We ran PBEsol on the (110) facet of CaCuO₂ in Cmmm (18.9 Å thick film) and found that its E_vac − E_F is 5.8 eV.
We ran HSE06 on S_O (3-fold site) in orthorhombic SrCuO₂ (1 out of 16) and found that its average DOS within approximately ±0.4 eV of the Fermi level is 0.107 states/eV per atom.